Compound  Space group  System  Method  Remark  Result
single Pt atom on free-standing monolayer 1H-MoS2 with one S of the top layer substituted by O  -  as adsorbed, bottom-side approach  r2SCAN+rVV10  -  Pt Bader charge 0.10 e; Hirshfeld magnetic moment of Pt 0.00 μ_B; total magnetic moment 0 μ_B; shortest Pt-S distance 2.28 Å; shortest Pt-Mo distance 2.71 Å
o-HfO2  Pca21  silicon–hydrogen complex (Si(Hf)–H(i)), lowest-energy configuration for each charge state  r²SCAN  not checked against measurements  lowest of the three principal elastic dipole components, charge +1, Fermi level pinned to the VBM (positive = lattice dilation) -13.6 eV; elastic dipole tensor, middle principal component, q = +1, EF at VBM, positive if the defect expands the lattice -3.9 eV; elastic dipole tensor, max. principal value (q = +1, EF at VBM, > 0 for expansion) 10.3 eV
amorphous SiO2 with 4.1×10¹⁴ OH/cm²  -  reaction O-[C4H12NSi]* + Ru(EtCp)(dmpd) → O-Ru(EtCp)* + [C4H12NSi]dmpd (Ru(EtCp)(dmpd) = (2,4-dimethylpentadienyl)(ethylcyclopentadienyl)ruthenium) at a full inhibitor layer of bis(dimethylamino)dimethylsilane (bound by SiMe2(NMe2)2 + H* → SiC4H12N* + C2H7N; 2.1 per nm²), less one molecule per cell,, 1.45 nm² surface unit cell  HSE06-D3(BJ)//r2SCAN+rVV10  not checked against measurements; from a constrained structure, not a true saddle; one patch of a glass that a learned potential made; the reference layer relaxed to a lower form; the slab has a lower form  apparent barrier (transition state vs. separated reactants) 3.05 eV; reaction barrier from the adsorbed state 4.01 eV
free-standing brookite TiO2(100) slab with 8 cation layers  -  indices based on a 9.2 × 5.4 × 5.1 Å unit cell, bare surfaces  r2SCAN+rVV10  not checked against measurements  interlayer spacing between cation layers 1 and 2 (numbered from the surface, averaged over both faces) 2.282 Å; interlayer spacing between cation layers 2 and 3 (numbered from the surface, averaged over both faces) 2.217 Å; interlayer spacing between cation layers 3 and 4 (numbered from the surface, averaged over both faces) 2.350 Å; interlayer spacing between cation layers 4 and 5 (numbered from the surface, averaged over both faces) 2.215 Å
wurtzite AlN co-doped with Zn on 8.33% of cation sites and O on 8.33% of anion sites  -  fully relaxed, single Al44Zn4N44O4 SQS  HSE06  -  ε⊥(0) relative to c at fixed strain 7.88; ε33^S (static) 9.28
carbon-doped oxide (SiCOH) with two CH3 for every three Si (amorphous Si27C18O45H54 model)  -  one triplet O2 molecule, most favorable site in one cell, center to nearest glass atom 3.13 Å before insertion, shortest contact after insertion 2.70 Å for O–H  rev-vdW-DF2 on r2SCAN+rVV10 geometries  not checked against measurements; the glass is a bond-switching model; the search can miss sites where the gas takes an electron or reacts  E(host + dissolved gas) − E(host) − E(free gas) -0.25 eV
4H-SiC  -  fluorine at an interstitial site, 4H structure, net charge +1  r²SCAN  -  q_Bader(Si) for one atom 3.2 Å from the defect center 2.74 e; q_Bader(C) for one atom 3.3 Å from the defect center -2.72 e; q_Bader(C) for one atom 3.5 Å from the defect center -2.73 e; q_Bader(C) for one atom 4.1 Å from the defect center -2.73 e
gas-phase EI fragmentation pathway AuF3 + e⁻ → AuF2 + F⁺ + 2e⁻  -  -  ωB97M-V//ωB97X-D3(BJ)  not checked against measurements  Eth (thermochemical, 0 K) 19.16 eV
gaseous ClO3  -  name: chlorine trioxide  PBE0-D3(BJ)//ωB97X-D3(BJ)  this method's mean absolute error is over its lab check's limit  adiabatic electron affinity Eea 3.89 eV
InGaZnO4 (amorphous, quench rate = 3 K/ps)  -  O atom (bonded to 1 In, 1 Ga and 1 Zn at 1.84 to 2.12 Å), sample 7, generated by quenching, no defect introduced  r2SCAN with semicore states  such values missed their lab check; a learned potential made the glass; the sign means little, as η is near 1  NQCC C_Q for ¹⁷O -3.56 MHz
LaF3(0001) facet  -  reaction La* + 3 F* + NH3(g) → La vacancy + LaF3(NH3)(g) at a top La atom (originally bonded to 9 F), surface unit cell of 1.33 nm²  RPBE//r2SCAN+rVV10  not checked against measurements  overall reaction energy per atom removed 2.32 eV
a-InGaZnO (In:Ga:Zn = 3:1:1)  -  Zn atom (bonded to 4 O; 2.71 Å from the defect) at interstitial H (charge -1; as a hydroxyl; nearest metals Ga at 2.4 Å, Zn at 2.7 Å, Ga at 2.8 Å, Zn at 2.8 Å and Zn at 3.0 Å)  r²SCAN  such values missed their lab check; a learned potential made the glass; it may ionize in a larger cell; metals trap two of the electrons, and in HSE06 such forms are almost never as stable as charge +1; includes a lasting rearrangement of the glass  ⁶⁷Zn NQCC (C_Q) -15.2 MHz; asymmetry parameter of the nuclear quadrupole interaction 0.45